Calculated properties

Formula, Symmetry, Theory, Result
Li2Mn(SO4)2, P21/c, r²SCAN+U, electron effective mass m* 1.30 m0
rubidium thallium uranium iodide (RbTl2UI8), P-1, r²SCAN+U, calculated bandgap energy 0.44 eV
Y3(BO3)S3, P-1, r2SCAN meta-GGA, stiffness matrix element C45 3.6 GPa; stiffness matrix element C46 1.5 GPa; stiffness matrix element C56 -1.7 GPa
rubidium cadmium zinc selenide (Rb2CdZn2Se4), C2/m, r²SCAN+rVV10 shifted to the HSE06 gap, long-wavelength limit of the optical refractive index n_∞ 2.31; ε_∞ 5.33; index of refraction at 589 nm 2.45; optical birefringence (λ → ∞) 0.082; birefringence Δn at 589 nm 0.108; photon energy at which the direct absorption coefficient reaches 1 μm⁻¹ 2.91 eV